Within r2SCAN+rVV10, CsCdAs (P63/mmc) is found to have a density of 5.17 g/cm³, an energy above competing phases of 42 meV/atom and a cohesive energy of 2.25 eV/atom.